DFT results

Fe2O(SO4)2·8H2O in P-1, #2 by derived from the RPA on the spins' coupling (on r²SCAN+U's orbitals) => EFM − E_AFM for the lowest antiparallel configuration (RPA) 184 meV per magnetic atom